PBEsol ΔSCF on r2SCAN+rVV10 geometries gives a surface Ga atom (bonded to 4 O, and to Cl of the adsorbate; 1.0 Å below the adsorbate-free surface's top heavy atom) beside the adsorbed product of the step O-H* + TiCl4 → O-TiCl3* + HCl on InGaZnO4 (amorphous, 6.9 surface OH per nm²) (coverage 0.86 × 10¹⁴ cm⁻²) (remark: its lab check passed, but had no case like this; one small patch, and a learned potential made the glass; the surface is metastable, as it has a lower form; its calibration, in a metal, may not carry over; the product may have lower forms) a core-level Ga 2p3/2 binding energy (from the vacuum level of the adsorbate-free surface, calibrated to one measured line) of 1122.05 eV.